Computed values

PBE0-D3(BJ)/SMD//B3LYP-D4 predicts that the Sn(OH)<sub>3</sub>–OGa(OH)<sub>2</sub>(H<sub>2</sub>O) cluster model of an oxide of In, Ga, Zn or Sn (cf. IGZO, ITO) with its Sn–O bond cleaved by HF<sub>2</sub>⁻ in aqueous solution (3 further explicit waters, etchant at 1 mol/L, a path on which the metal first binds the new group) (remark: this method missed its lab check; the metal has fewer neighbors than in many solids, so may react far more easily than its film; the metal may hold too few waters; ωB97M-V's barriers on metals are below measured ones; forms with a further bridge, which can be much lower, were left out) has an effective activation Gibbs energy at 25 °C (maximum rise above the lowest preceding minimum, reactants included) of 33.4 kJ mol⁻¹ and a log10 k (Eyring, per bond, k in s⁻¹, 25 °C, 1 M etchant) of 6.9.
HSE gives Zn<sub>Al</sub>–V<sub>Al</sub> in aluminum nitride (AlN) (charge 0, spin 1, about Cs symmetry, nucleus: Al with 4 N at 1.87 to 1.88 Å, 3.82 Å from the atom with the most spin, mean of 2 alike) (remark: the ground state is unsure; may be spin-contaminated; the isotropic part lacks core polarization) a principal ²⁷Al hyperfine coupling of smallest magnitude of -12.8 MHz, a ²⁷Al principal hyperfine constant A<sub>ii</sub> (middle in magnitude) of -14.4 MHz and a largest-magnitude principal component of A(²⁷Al) of -15.2 MHz.
r2SCAN on r2SCAN+rVV10 geometries predicts that one Ar atom in vitreous SnO<sub>2</sub> (at one cell's lowest site, centred 2.06 Å from the nearest atom of the undisturbed glass, closest contact Ar to O 2.70 Å) (remark: not checked against measurements; a learned potential made the glass; bonds of the glass change) has an energy of solution from the gas phase (negative if energetically favourable) of 2.18 eV.
PBEsol ΔSCF on r2SCAN+rVV10 geometries predicts that a Si atom (bonded to 3 H and N, and to 2 Mo of the surface) of intact adsorbed SiH3(NMe2) on bare Mo(110) surface (coverage 0.89 per nm²) (remark: its lab check passed, but had no case like this; at best metastable, as a reacted form is lower) has a Si 2p3/2 core-level binding energy (CLBE, Fermi-level reference, aligned to one measured peak) of 100.34 eV.
HSE06 on r2SCAN geometries predicts that V-doped SiGe (F-43m, 7.3×10²⁰ cm⁻³, 3.12% of Si sites substituted) (ordered alloy, periodic array of neutral dopants, at the undoped r2SCAN lattice, no spin-orbit coupling) (remark: not checked against measurements; unreliable, as the coarse k-mesh may polarize the carriers falsely) has a supercell magnetic moment per dopant atom of 3 μB, a μ(V) of 2.29 μB and a magnetic moment μ<sub>NN</sub> on the neighbors of V of -0.08 μB.
RPBE on r2SCAN geometries gives Pd migration by the vacancy mechanism in NbSi2 in P6222 (on Nb's site, paired with a vacancy of Nb) (remark: not checked against measurements; an upper bound; activation energies built on it missed their lab check) an E<sub>m</sub> along [001] of 4.55 eV, an upper-bound activation energy for migration in three dimensions of 4.73 eV and a highest saddle-point energy for solute jumps, relative to the most stable solute–vacancy pair of 3.51 eV.
ωB97M-V/SMD//B3LYP-D4 predicts that HF<sub>2</sub>⁻-mediated Si–N bond breaking in the SiF<sub>3</sub>-NHSiH<sub>3</sub> cluster model of silicon nitride in water (6 further explicit waters, etchant at 1 mol/L, associative path) (remark: this method missed its lab check; the change with temperature is unreliable; rough, as its top isn't a saddle; ωB97M-V's Si-N barriers are far below those from measured etch rates) has an effective activation Gibbs energy at 80 °C (maximum rise above the lowest preceding minimum, reactants included) of 41.4 kJ mol⁻¹ and a log10 k (Eyring, per bond, k in s⁻¹, 80 °C, 1 M etchant) of 6.7.
r²SCAN gives the point defect Al<sub>i</sub> in alpha-alumina in R-3c (net spin 0 μB at charge +3 and 1 μB at charge +2) (remark: one charge is never the lowest (negative U); from an extrapolated curve; such values missed their lab check) a Franck–Condon relaxation energy in charge state +2 after a vertical transition from charge state +3 of 2.87 eV and a Huang–Rhys S of the final charge state +2 after a vertical transition at the geometry of charge state +3 of 48.
ωB97X-D3(BJ) predicts that the gas-phase protolysis TiCpCl3 + N2H4 → Ti(NH2NH)Cl3 + CpH has a newly formed Ti–N bond distance in product 1 of 1.83 Å, a MBO(Ti–N) for the new bond in the first product of 1.48, a partial atomic charge (Hirshfeld) on Ti in product 1 of 0.42 e, a length of the new hydrogen–carbon bond in the second reaction product of 1.11 Å and a H–C Mayer bond order in the second product (new bond) of 0.92.
HSE gives Be<sub>Si</sub>–F<sub>i</sub> in 4H-silicon carbide (in its lowest form at each charge) (remark: not checked against measurements) a trap level E<sub>t</sub> − E<sub>v</sub> (0/1−) of 1.06 eV, a pressure coefficient of the (0/-1) transition level relative to the valence band maximum of -5 meV/GPa and a pressure coefficient of the (0/-1) transition level relative to the conduction band, as depth below the CBM of 7 meV/GPa.
r²SCAN gives (Ba, W):ZrO<sub>2</sub>, antipolar orthorhombic Pbca, Ba/(all cations) = 6.25%, W/(all cations) = 6.25% (stress-free, one quasi-random Zr28Ba2W2O64 cell) (remark: not checked against measurements) a pseudocubic lattice parameter, shortest axis of 5.101 Å, a pseudocubic lattice parameter b<sub>pc</sub>, with a<sub>pc</sub> ≤ b<sub>pc</sub> ≤ c<sub>pc</sub> of 5.148 Å and a largest of the three pseudocubic cell lengths of 5.290 Å.
HSE06 on r2SCAN geometries gives an O atom (bonded to 3 In; 3.13 Å from the defect) at an O vacancy (charge +2; the missing O was bonded to 2 In and 1 Ga; nearest metals In at 2.3 Å, Ga at 2.6 Å, In at 2.8 Å, Zn at 3.0 Å and In at 3.8 Å) in a-InGaZnO (In:Ga:Zn = 4:1:1) (remark: such values missed their lab check; a learned potential made the glass) a ¹⁷O C_Q of 4.23 MHz.